We ran rev-vdW-DF2 on RuCp2 adsorbed on bare NiSi(010), in the setting Pnma, whose b is the shortest axis (coverage 0.89 per nm², reacted: 2 of its C on 1 Si, its Ru on 1 Si, rearranged, and in the adsorbate 1 Ru-C and 1 C-H bonds opened and 1 Ru-H bond formed) (remark: not checked against measurements; the thin slab distorts; the surface is metastable, as it has a lower form; other products may be lower) and found that its energy of reactive adsorption from the gas phase, negative for exothermic adsorption is -1.51 eV.
We ran r2SCAN+rVV10 on Cl₂ adsorbed on Si(100)-(2×1) with one OH and one H per dimer, all OH on the same side of the row (coverage 0.85 per nm², reacted: split into 2 × Cl (on Si), 1 Cl-Cl bond opened) (remark: not checked against measurements; other products may be lower) and found that its energy of reactive adsorption from the gas phase, negative for exothermic adsorption is -3.82 eV.
We ran HSE06-D3//r2SCAN+rVV10 on Hf(NEtMe)4 adsorbed on amorphous SiO2 with 4.1 OH per nm² (coverage 0.69 per nm², reacted: HfC12H33N4 (with H from the surface, on O)) (remark: the same calculation in r2SCAN+rVV10 missed its lab check; one small patch, and a learned potential made the glass; the surface is metastable, as it has a lower form; other products may be lower) and found that its energy of reactive adsorption from the gas phase, negative for exothermic adsorption is -2.69 eV.
We ran r2SCAN+rVV10 on F2 adsorbed on fluorinated β-Ga2O3(010), with 2.9 terminal F and 8.7 bridging F per nm² (coverage 0.73 per nm², reacted: split into F (on O) and F (on Ga), 1 F-F bond opened) (remark: not checked against measurements; the surface is metastable, as it has a lower form; other products may be lower) and found that its energy of reactive adsorption from the gas phase, negative for exothermic adsorption is -1.56 eV.